Re₂NiO₈ in C2/m by r²SCAN+U+rVV10 => ρ 5.93 g cm⁻³, E_compound − E_competing phases -98 meV/atom